{"compound": "polar orthorhombic hafnium oxide", "space_group": "Pca2_1", "system": "Zr at the Hf position adjacent to Ti at the Hf position, spin-1/2 center with charge +1 and roughly C1 symmetry", "method": "DD-PBE0 on HSE06 geometries", "remark": "a lower, rearranged state exists; the electron may be partly the host's own", "net spin on all the Hf atoms [electrons]": -0.02, "net spin on all the O atoms [electrons]": 1.05, "net spin on all the Ti atoms [electrons]": -0.04, "net spin on all the Zr atoms [electrons]": 0.00}